crystal, symmetry, system, method, V/N [Å^3/atom]
Cu1 Sc6 Se1 Te1, P-6, -, r2SCAN+SOC, 20.9
C1 S2, Pnma, P = 0.5 GPa, r2SCAN+D3(BJ)-ATM, 24.6